Computed values

FePSe [P21/c, No. 14]; SevenNet-0 (machine-learned potential); volume per atom 14.5 Å³ per atom
Pd2Cu2Ag3 [Cm, No. 8], (010) biaxial strain, ε = +1%; r2SCAN; DOS near EF (about ±0.2 eV) 0.285 states/eV per atom; energy difference ΔE with respect to the unstrained lattice 0.433 meV atom⁻¹; average of the two in-plane principal stresses (tension taken as positive) 0.405 GPa
Ca3Ga3Si2SbO14 [P321, No. 150], (0001) biaxial strain, ε = +1.5%; PBEsol; electron band mass 0.44 mₑ
Hf4Ni4BiSb3 [P21/m]; HSE06+D3(BJ) (remark: doubtful: it includes the strain energy of another functional's geometry); formation enthalpy -0.43 eV/atom